hexagonal ZrMoS4 (P-6m2) / GFN1-xTB (tight binding) (remark: doubtful: it relaxed to a cell whose proportions differ from the given one's by over 8%) / density of states within about 0.4 eV of the Fermi level 0.232 states/eV per atom
rock-salt GaTe (Fm-3m), neutral Te-on-Ga antisite, 32-atom cell / GGA-PBEsol / density of states within about 0.4 eV of the Fermi level 0.388 states/eV per atom
orthorhombic TaTi3Si4 (Pmmm), niobium-on-tantalum substitution, on 1 of 4 sublattice sites / r²SCAN / density of states within about 0.4 eV of the Fermi level 0.547 states/eV per atom
trigonal ZrNb5CN5 (P3m1), oxygen-on-nitrogen substitution (site 5 of 5), x_O = 5% / GGA-PBEsol / density of states within about 0.4 eV of the Fermi level 0.271 states/eV per atom
cubic indium(II) telluride (Fm-3m), neutral indium on the tellurium site, calculated in a cell of 32 atoms / GGA-PBEsol / density of states within about 0.4 eV of the Fermi level 0.394 states/eV per atom
orthorhombic W2MoGe2Si4 (Fmm2), neutral vacancy on the germanium sublattice, calculated in a cell of 27 atoms / r²SCAN / density of states within about 0.4 eV of the Fermi level 0.360 states/eV per atom
NiS (P-3m1), neutral S vacancy, 36-atom cell / GGA-PBEsol / density of states within about 0.4 eV of the Fermi level 0.746 states/eV per atom
triclinic NbWMo2S8 (P1) / GGA-PBE (remark: doubtful) / density of states within about 0.4 eV of the Fermi level 0.242 states/eV per atom
AlCu (P-6m2) / vdW-DF-C09 (remark: doubtful) / density of states within about 0.4 eV of the Fermi level 0.235 states/eV per atom
rhombohedral ZrTiN2 (R-3m), neutral vacancy on the titanium sublattice, calculated in a cell of 32 atoms / optB88-vdW / density of states within about 0.4 eV of the Fermi level 0.301 states/eV per atom
hexagonal RbBa3 (P63/mmc) / LDA / density of states within about 0.4 eV of the Fermi level 1.567 states/eV per atom
nickeline (nickel monoarsenide) (P63/mmc) / r²SCAN / density of states within about 0.4 eV of the Fermi level 0.515 states/eV per atom
rhombohedral Zr3MoC4 (R-3m), neutral oxygen at an interstitial site, calculated in a cell of 32 atoms / r²SCAN / density of states within about 0.4 eV of the Fermi level 0.224 states/eV per atom
rhombohedral TaSiC2 (R3m) / LDA / density of states within about 0.4 eV of the Fermi level 0.350 states/eV per atom
tetragonal perovskite CsAgF3 / GGA-PBE / density of states within about 0.4 eV of the Fermi level 0.247 states/eV per atom
cubic elemental selenium (Pm-3m) / rev-vdW-DF2 / density of states within about 0.4 eV of the Fermi level 0.524 states/eV per atom